rhombohedral LaAlO3(0001) covered by MgB9N(0001) was studied in r²SCAN+rVV10, where its work of separation equals 1.54 J/m^2, its d_min (film–substrate) equals 1.40 Å and its potential step due to the interface dipole equals 0.609 eV.

MgAl2O4(110) covered by SrMg(110) was studied in r²SCAN+rVV10 (remark: this method failed a lab check: work of separation), where its work of separation equals 1.51 J/m^2.

CaO(100) covered by CdTe(100) was studied in r²SCAN+rVV10, where its work of separation equals 0.578 J/m^2, its d_min (film–substrate) equals 2.26 Å and its potential step due to the interface dipole equals 1.68 eV.

Pnna BiTaO4(010) on Pbcm CaNb2O4(010) was studied in r²SCAN+rVV10, where its work of separation equals 2.39 J/m^2, its d_min (film–substrate) equals 2.22 Å and its potential step due to the interface dipole equals -0.0587 eV.